Computed values

Q: What does HSE give for interstitial hydrogen near the interface of amorphous SiO2 on (010) β-Ga2O3 (depth of 1.6 Å in amorphous SiO2 from interface 2, 1 O neighbor(s) in charge state +1, 1 Ga neighbor(s) in charge state -1) (remark: one site in one model; one charge is only metastable; the H stays a proton, with its electrons on the stack's own atoms; this method missed its lab check; includes rebonding)?
A: The vertical level above valence band of β-Ga2O3 (charge 0 to +1) is 2.47 eV, the E_rel (q: 0 → +1, after the vertical transition) is 1.94 eV and the configuration-coordinate difference ΔQ between the +1 and 0 charge states is 6.0 amu^½ Å.

Q: What does HISS give for a near-interfacial V_Si center in a Si4O5N2-on-Si(001) stack (3.3 Å from interface 2 into the Si, bonded to 4 Si atoms) (remark: one site in one model; includes a wider rearrangement of the stack; the carrier is trapped on other atoms nearby; its rebonding leaves an atom further out short of a bond; not converged with the cell's size; a broken-symmetry spin state; the same calculation in HSE06 missed its lab check)?
A: The U_eff = E(q+1) + E(q−1) − 2E(q) at q = +1 is 0.59 eV, the U_eff = E(q+1) + E(q−1) − 2E(q) at q = 0 is 0.99 eV and the U_eff = E(q+1) + E(q−1) − 2E(q) at q = -1 is 0.14 eV.

Q: What does PBEsol on HSE06 geometries give for the Ge-Ge pair (Ge_Al–Ge_Al) in alpha-aluminium oxide (charge +1, spin 1/2, about C3 symmetry, nucleus: Al with 6 O at 1.83 to 2.01 Å, 3.7 Å from the atom with the most spin, mean of 3 alike) (remark: this charge is never the stable one)?
A: The ²⁷Al CQ is 2.56 MHz and the Voronoi atomic spin population ρ is 0.003 electrons.

Task: estimate the r²SCAN result for the Be-H pair (Be_B–H_i) in h-boron nitride (at the measured lattice, charge 0, Cs symmetry, atom: the defect's H, with 1 N as neighbours).
Answer: H···N distance to the nearest acceptor that the N–H bond points toward 2.38 angstrom, R(N···N) to the nearest acceptor faced by the N–H group 3.41 angstrom and N-H···N angle to the nearest acceptor that the N-H bond points toward 180 degrees